hexagonal Ti2WC3 in P6_3/mmc, no. 194, spin polarisation off; r2SCAN; volume: 10.4 Å³ per atom
Fe7Ni2 in P-3m1; r2SCAN; volume: 11.6 Å³ per atom